First-principles data

PBEsol on HSE06 geometries run on α-Al2O3 [R-3c], Tc on Al's site, charge -1, spin 1/2, about C3 symmetry, nucleus: Tc with 6 O at 2.07 to 2.10 Å, part of the defect and with the most spin (remark: transition-metal guests' couplings missed their lab check; the orbital term is left out, and may be large) finished: ⁹⁹Tc Fermi contact coupling = -216 MHz, technetium-99 anisotropic hyperfine coupling b (A∥ = a + 2b) = 124 MHz
r²SCAN+rVV10 run on polar orthorhombic (Pca21) HfO2 with Gd on 6.25% of the cation sites and compensating vacancies on 1.56% of the O sites, (111) film at -2% biaxial strain, one quasi-random Hf30Gd2O63 cell, uniform polarization reversal with oxygen crossing the cation planes, through Pbcm finished: average relative displacement of anions and cations on polarization reversal = 0.670 Å, effective charge per anion over the polarisation reversal path = -2.04 e
ωB97M-V/C-PCM//B3LYP-D4 run on HO₂⁻ oxidation of the Si-Si bond in SiF₃-SiF₃, a cluster model of silicon, in water, 3 more waters included explicitly, 1 mol dm⁻³ etchant, oxidation proceeds stepwise (remark: this method missed its lab check; the change with temperature is unreliable) finished: common logarithm of the transition-state theory (TST) rate per bond per second in 1 molar etchant at 80 °C = 7.4
DFT (r2SCAN) run on Cu (copper) [Fm-3m], substitutional-interstitial V-C pair (V on the Cu site), cell with 108 lattice sites, defect–defect distance 4.06 Å, 1 bridging host atom, C 6-fold coordinated to Cu (remark: not checked against measurements) finished: binding energy E_b (positive values indicate an attractive interaction) = 0.007 eV
harmonic transition-state theory on rev-vdW-DF2 run on the reaction Ru(CH2CHCHCH2)(CO)3* + O* → Ru(CO)3* + CH2CHCHCH2O* on Ru(0001) precovered with 10.1 O per nm², 1.59 nm² cell (remark: this method missed its lab check on clean surfaces' barriers; a ligand is bound by another atom than usual; the barrier may be too low, as DFT didn't follow the whole path; a lower path may have been missed; only an estimate, as no saddle converged; may be too fast, as any rise to the separated fragments isn't counted) finished: log10 of the forward rate constant in site⁻¹ s⁻¹ at 200 °C and unit coverages = -10.8, log10 of the forward rate constant in site⁻¹ s⁻¹ at 300 °C and unit coverages = -6.2, log10 of the forward rate constant in site⁻¹ s⁻¹ at 400 °C and unit coverages = -2.9
HSE06+D3(BJ) run on an S vacancy with added 2 F near the interface of amorphous HfO2 on monolayer MoS2, 1.5 Å into the monolayer MoS2 from interface 1 (remark: one site in one model; a nearby site is lower; a lower state of another sort isn't counted; a broken-symmetry spin state; not checked against measurements) finished: E_B (positive = exothermic binding) from 2 atomic F, same charge -1 on both sides of the reaction = 8.48 eV
B3LYP-D4/C-PCM with 12 explicit outer waters run on aqueous [Ru(C2H4NO2)(OH)(H2O)3], octahedral, singlet, ligand bound by 1 amine N and 1 carboxyl O; ligand, in any protonation state: glycinate finished: average distance from ruthenium to the coordinated carboxyl oxygen = 2.081 Å, avg. d(Ru–N_amine) = 2.097 Å, average Ru–O(hydroxide) bond length = 2.115 Å, ⟨r(Ru–OH2)⟩ = 2.203 Å, hydrogen-bond number N_HB (donor: solute, acceptor: outer waters) = 8, H-bond count with outer waters (solute as acceptor) = 7
B3LYP-D4/C-PCM run on the second transition state in the aqueous cleavage of the Si-O bond of Si(OH)2-O in the ring Si(OH)2O(SiH2O)4 (a cluster model of SiO2) by HO2⁻ (keeping its O-O bond), 3 further explicit waters, etchant at 1 mol/L, associative path; at this point: Si-O breaks finished: distance between the central Si and the leaving O = 2.375 Å, magnitude of the imaginary vibrational frequency = 181 cm^-1